First-principles data

PBE+D3(BJ) predicts that gamma-Si$_{3}$N$_{4}$ has an energy relative to the P63/m structure of 80.59 meV/atom.
DFT-PBEsol gives beta-Ge$_{3}$N$_{4}$ (initialized in the P63 phase) an energy relative to the P63/m structure of 0.00 meV/atom.